Compound, Symmetry, System, Theory, Remark, Result
Ta2N, P-31m, "W substituting for Ta, 1 in 18", hybrid DFT (HSE06), -, substitutional energy 1.53 eV
NiRh4La2As3, C222, "Ru_Rh (site 2 of 3), substitution level 1/12", BEEF-vdW, doubtful: it includes the strain energy of another functional's geometry, substitutional energy 0.33 eV
Ti2ZrMoSe8, -, "neutral Ti vacancy in a sheet, 24-atom cell, from the pure elements", DFT-PBEsol, -, ΔEf 5.02 eV
CuPdV2, P4/mmm, "Va_V (q = 0), 32-atom host supercell, chemical potentials taken from the elemental phases", MACE-MPA-0 (machine-learned potential), -, ΔEf 1.64 eV
GaInFe4Y4, C2/m, -, DFT (LDA), -, average volume per atom 18.7 Å³/atom
CuRhTi6, Fmmm, -, r²SCAN+rVV10, -, D(E) averaged from about 0.4 eV below to about 0.4 eV above EF 0.980 states/eV per atom
GaInSSe, C2/m, "Pb_Ga, substitution level 1/6", rVV10, -, substitutional energy 0.76 eV
SnBeSb2 (110) surface, I-42d, film 10.7 angstroms in thickness, v2-sregTM, -, E_vac − E_VBM 4.69 eV
Mn8Ge, I4/mmm, -, PBEsol+DMFT, -, maximum PM-phase persistent d-shell moment 0.576 Bohr magnetons; max. instantaneous d moment 2.115 Bohr magnetons; quasiparticle mass enhancement factor m*/mb 1.741
RuYP, P-62m, "V_Ru (q = 0), supercell size: 27 atoms", vdW-DF3-opt1, -, D(E) averaged from about 0.4 eV below to about 0.4 eV above EF 0.356 states/eV per atom
Al3CuRu2, P4/nmm, "B_i (q = 0), 24-atom host supercell, chemical potentials taken from the elemental phases", DFT (LDA), doubtful: it includes the strain energy of another functional's geometry, ΔEf 2.75 eV
TaCo6Ge6, P6/mmm, "(10-11) surface, 11.2 Å film", DFT (r2SCAN), -, calculated Eg 0.00 eV
Sr5Ge2Sb, Fmmm, "Ge_Sb (q = 0), supercell size: 32 atoms", hybrid DFT (HSE06), -, D(E) averaged from about 0.4 eV below to about 0.4 eV above EF 0.240 states/eV per atom
AlFeRuTi (110) surface, F-43m, film 8.4 angstroms in thickness, DFT-PBEsol, -, surface energy 2.60 J/m^2
Rb2K4SbBi, P-6m2, -, DFT (r2SCAN), -, formation energy from the elements -0.50 eV per atom
BaCuGe3, I4mm, -, PET-OMat-S (machine-learned potential), -, lowest ω_opt(Γ) (< 0 if imaginary) 90.44 cm⁻¹